Calculated properties

HSE06 gives rhombohedral In2Hf2N in R-3m, rhombohedral (P = 4 GPa) a cell volume per atom of 18.1 Å³ per atom.
r2SCAN gives tetragonal AuNa2H5 in I4mm, tetragonal a cell volume per atom of 12.3 Å³ per atom.
PBEsol predicts that trigonal YLi3As2 in P-3m1, trigonal has a cell volume per atom of 17.0 Å³ per atom.
HISS gives monoclinic Si6CSn2Ge3 in C2, monoclinic (ε_biax = -0.8% in the (001) plane) a cell volume per atom of 20.0 Å³ per atom.
r2SCAN gives tetragonal GeSi3 in I-42d, tetragonal a cell volume per atom of 20.7 Å³ per atom.
PET-OMat-S (machine-learned potential) gives cubic YMg3 in Pm-3m, cubic a cell volume per atom of 25.3 Å³ per atom.
PET-MAD-S 1.6 (machine-learned potential) gives tetragonal AlZr2Ti in I4/mmm, tetragonal a cell volume per atom of 19.7 Å³ per atom.
r2SCAN predicts that rhombohedral Zn3CaSeTe3 in R3m, rhombohedral (P = 4 GPa) has a cell volume per atom of 28.1 Å³ per atom.
GAM gives monoclinic Mg2Sr3As4 in C2/m, monoclinic a cell volume per atom of 27.9 Å³ per atom.
HSE06 predicts that orthorhombic Cu2BaSi2N in Fmmm, orthorhombic has a cell volume per atom of 16.7 Å³ per atom.
HSE06 predicts that Ca2SnSe2S2 in Pbam has a cell volume per atom of 24.5 Å³ per atom.
PET-OMAD-S (machine-learned potential) gives trigonal TiCsO6Cl in P312, trigonal a cell volume per atom of 15.2 Å³ per atom.
Tersoff (force field) gives orthorhombic SiGe in Pmma, orthorhombic a cell volume per atom of 21.3 Å³ per atom.
PBEsol predicts that CsRbH2S2 in Pm (+0.75% biaxial strain in the (100) plane) has a cell volume per atom of 27.9 Å³ per atom.
PBEsol predicts that monoclinic In2CdSe2Te2 in C2, monoclinic has a cell volume per atom of 31.5 Å³ per atom.
AM05 predicts that In2BP3 in I-4m2 (-3.6% biaxial strain in the (001) plane) has a cell volume per atom of 19.3 Å³ per atom.
r2SCAN+rVV10 predicts that orthorhombic Co5IrNb2 in Amm2, orthorhombic has a cell volume per atom of 12.2 Å³ per atom.
PBEsol predicts that LaInS2 in R-3m has a cell volume per atom of 27.6 Å³ per atom.
HSE06 gives AuCuIn2Se4 in I-4 a cell volume per atom of 26.2 Å³ per atom.
PBEsol predicts that wurtzite BeTe has a cell volume per atom of 22.1 Å³ per atom.
PBEsol gives cubic CuAt in F-43m, cubic a cell volume per atom of 29.2 Å³ per atom.
r2SCAN gives tetragonal SnTaBa2O6 in P4/mmm, tetragonal (P = 4 GPa) a cell volume per atom of 14.1 Å³ per atom.
optB88-vdW gives ZrAuCl6 in P-1 (-1% biaxial strain in the (010) plane) a cell volume per atom of 24.9 Å³ per atom.
r2SCAN predicts that tetragonal SrPt2SiAl in I-4m2, tetragonal has a cell volume per atom of 19.3 Å³ per atom.